At the LAK + Boltzmann transport with a constant relaxation time level, Rh3 Sc1 Si7 [No. 167] (r2SCAN-relaxed structure) (remark: the same calculation in r2SCAN missed its lab check on Hall coefficients for a constant mean free path; the mean Hall coefficient's sign depends on the scattering that is assumed; so anisotropic that a polycrystal's value can lie far from the mean) shows an ordinary weak-field Hall coefficient at 295 K (negative if electron-like) (field along a) of 15.7 ×10⁻¹⁰ m³/C, an ordinary weak-field Hall coefficient at 295 K (negative if electron-like) (field along c) of 2.65 ×10⁻¹⁰ m³/C and an ordinary weak-field Hall coefficient at 295 K (negative if electron-like) (averaged over directions) of 11.3 ×10⁻¹⁰ m³/C.
At the PBEsol + Boltzmann transport with a constant mean free path level, Cd1 La2 Rh2 [No. 127] (r2SCAN-relaxed structure) (remark: the same calculation in r2SCAN missed its lab check) shows an ordinary weak-field Hall coefficient at 295 K (negative if electron-like) (field along a) of -2.72 ×10⁻¹⁰ m³/C, an ordinary weak-field Hall coefficient at 295 K (negative if electron-like) (field along c) of -5.64 ×10⁻¹⁰ m³/C and an ordinary weak-field Hall coefficient at 295 K (negative if electron-like) (averaged over directions) of -3.69 ×10⁻¹⁰ m³/C.